Simulation summary

When Ba6GaBiSb (space group P-6) is calculated with HSE06 hybrid DFT (remark: doubtful: it includes the strain energy of another functional's geometry), the mixing energy relative to Ba6GaSb2 and Ba6GaBi2 in the P-62m structure is 0.412 meV per atom.